r²SCAN with hybrid band edges predicts that the Si0.5Y0.5O1.5N0.17/GaN interface (remark: a learned potential made the glass; this method failed a lab check: barrier for electrons) has an electron barrier of 2.717 eV.
r²SCAN+rVV10 with HSE06 band edges gives Sn(100) on a BaO-ended BaTiO3(001) substrate (remark: the interface didn't stay intact) an electron barrier of 1.44 eV.
r²SCAN+rVV10 with HSE06 band edges predicts that AuSn(10-10) [P63/mmc] on an InGaN2(010) [Pmc21] [wurtzite (10-10)] substrate (remark: this method failed a lab check: a barrier's change between two metals on one substrate) has an electron barrier of 0.07 eV and a hole barrier of 1.52 eV.
r²SCAN gives interfacial Sn occupying an Ge-or-Si site in the Ti5Si3(0001)/Si0.5Ge0.5(111) contact (1.88×10¹⁴ per cm²) (remark: another sort of site lies lower; an idealized interface; this method failed its lab check) an electron barrier of 0.42 eV and a hole barrier of 0.18 eV.
r²SCAN with hybrid band edges predicts that amorphous Si0.6Ti0.4O2 on Ge (remark: a learned potential made the glass; this method failed its lab check) has an electron barrier of 2.337 eV and a hole barrier of 4.111 eV.
r²SCAN+rVV10 with HSE06 band edges predicts that Re(0001) on a LiNbO3(11−20) substrate has an electron barrier of 1.24 eV.
r²SCAN with HSE06 band edges predicts that MoN in contact with CdTe(001) (remark: this method failed a lab check: a barrier's change between two contacts on one III–V crystal; this method failed a lab check: a barrier's change between two nitrides or other such compounds on Si or Ge) has an electron barrier of 0.48 eV and a hole barrier of 0.76 eV.
r²SCAN+rVV10 with HSE06 band edges gives TaSi2(10-11) [P6422] on a Ca2Si(001) [Pnma] substrate (remark: this method failed a lab check: a barrier's change between two metals on one substrate) an electron barrier of 0.25 eV and a hole barrier of 0.42 eV.
r²SCAN+rVV10 with HSE06 band edges predicts that Sc2C(0001) [P-3m1] on a MgB9N(0001) [R-3m] substrate (remark: this method failed a lab check: a barrier's change between two metals on one substrate) has an electron barrier of 1.21 eV and a hole barrier of 1.14 eV.
r²SCAN with HSE06 band edges gives NbSi2 in contact with SiGe(110) an electron barrier of 0.61 eV and a hole barrier of 0.43 eV.
r²SCAN with HSE06 band edges predicts that Os in contact with GaAs(110) (remark: this method failed a lab check: a barrier's change between two contacts on one III–V crystal; this method failed a lab check: a barrier's change between two nitrides or other such compounds on Si or Ge) has an electron barrier of 0.51 eV and a hole barrier of 0.71 eV.
r²SCAN with HSE06 band edges gives Ti3Au in contact with Si(100) (remark: this method failed its lab check) an electron barrier of 0.30 eV and a hole barrier of 0.82 eV.
r²SCAN with HSE06 band edges gives AuCu3 on CdTe(001) (remark: this method failed its lab check) an electron barrier of 0.35 eV and a hole barrier of 0.89 eV.
r²SCAN+rVV10 with HSE06 band edges predicts that Co2MnSi(111) [Fm-3m] on an Er2O2Se(0001) [P-3m1] substrate (remark: this method failed a lab check: a barrier's change between two metals on one substrate; 4f levels left out) has an electron barrier of 1.16 eV and a hole barrier of 1.82 eV.
r²SCAN with HSE06 band edges gives LaGa2 in contact with Si(111) (remark: this method failed its lab check) an electron barrier of 0.30 eV and a hole barrier of 0.82 eV.
r²SCAN+rVV10 with HSE06 band edges gives Bi(01-12) [R-3m] on a Zr3GeO8(103) [I-42m] substrate (remark: this method failed a lab check: a barrier's change between two metals on one substrate) an electron barrier of 2.16 eV and a hole barrier of 3.56 eV.
r²SCAN with HSE06 band edges predicts that TiSi in contact with InAlP2(001) (remark: this method failed a lab check: a barrier's change between two contacts on one III–V crystal; this method failed a lab check: a barrier's change between two nitrides or other such compounds on Si or Ge) has an electron barrier of 0.84 eV and a hole barrier of 1.39 eV.
r²SCAN predicts that Al in place of Si at the interface of NiSi(100) on Si(111) (1.3×10¹⁴ per cm²) (remark: an idealized interface; this method failed its lab check) has an electron barrier of 0.32 eV and a hole barrier of 0.45 eV.
r²SCAN+rVV10 with HSE06 band edges predicts that Au(100)/1L MoS2 (remark: this method failed a lab check: a barrier's change between two contacts, against spectra) has an electron barrier of 0.65 eV and a hole barrier of 1.428 eV.
r²SCAN+rVV10 with HSE06 band edges predicts that P-3m1 SiTe2(0001) on P4/ncc Sr3SiO5(110) (remark: this method failed a lab check: a barrier's change between two metals on one substrate) has an electron barrier of 4.45 eV and a hole barrier of 1.16 eV.
r²SCAN+rVV10 with HSE06 band edges gives Bi(0001) on a diamond-type C(001) substrate an electron barrier of 3.83 eV.
r²SCAN with HSE06 band edges predicts that NiSb2 in contact with 6H-SiC(0001) (remark: this method failed its lab check) has an electron barrier of 1.08 eV and a hole barrier of 1.83 eV.
r²SCAN+rVV10 with HSE06 band edges gives Fm-3m LaMg3(100) on P-4m2 AlInP2(100) [zincblende (110)] (remark: this method failed a lab check: a barrier's change between two metals on one substrate) an electron barrier of 1.01 eV and a hole barrier of 1.18 eV.
r²SCAN with HSE06 band edges gives YCu2 in contact with 4H-SiC(0001) (remark: this method failed its lab check) an electron barrier of 1.20 eV and a hole barrier of 1.94 eV.